Q: What does PET-OMat-S (machine-learned potential) give for rhombohedral Pb₅S₄Te (space group R3̄m, rhombohedral)?
A: The volume is 28.6 Å³/atom.

Q: What does PET-OMat-S (machine-learned potential) give for hexagonal Ca₂Ag₆AlGa₃ (space group P6̄m2, hexagonal)?
A: The energy of formation is -0.25 eV/atom.

Q: What does r2SCAN+D3(BJ) give for trigonal LiI (space group P3̄m1, trigonal) (+1% uniaxial strain along [1-100])?
A: The energy relative to the unstrained cell is 0.117 meV/atom and the uniaxial stress, positive in tension is 0.122 GPa.

Task: estimate the HSE06 hybrid DFT result for zinc-blende BeS (space group F4̄3m, cubic).
Answer: volume 14.3 Å³/atom

Task: estimate the r2SCAN meta-GGA result for orthorhombic Zr₂ZnIn (space group Cmmm, orthorhombic).
Answer: lattice constant a 6.154 Å, lattice constant b 8.384 Å, lattice constant c 3.142 Å, density 7.431 g/cm³ and mean distance to the nearest neighbour 3.038 Å

Q: What does r2SCAN meta-GGA give for CaMgLa2 (space group Fm-3m)?
A: The electron-phonon coupling constant λ is 0.494 and the electrons' mean free path at 300 K is 3.296 nm.

Task: estimate the HSE06 hybrid DFT result for Co2PdNi2 (space group C2/m).
Answer: energy of formation -0.20 eV/atom

Task: estimate the r2SCAN+rVV10 result for trigonal BaFeSO₆ (space group P312, trigonal) (remark: doubtful).
Answer: hole mass (harmonic mean over directions) 3.013 m_e

Task: estimate the HSE06 hybrid DFT result for Heusler MnCo₂Ge (-3% biaxial strain in the (001) plane).
Answer: lowest optical phonon at the zone centre (negative if imaginary) 213.3 cm⁻¹

Q: What does HISS give for monoclinic PtPdSe₄ (space group C2/m, monoclinic) (+1.5% biaxial strain in the (100) plane)?
A: The density of states within about 0.2 eV of the Fermi level is 0.203 states/eV per atom.

Q: What does DFT-LDA give for WNi3 (space group Pm-3n)?
A: The volume is 11.4 Å³/atom.

Task: estimate the DFT-LDA result for monoclinic InGeS₃ (space group C2/m, monoclinic).
Answer: energy of formation -0.49 eV/atom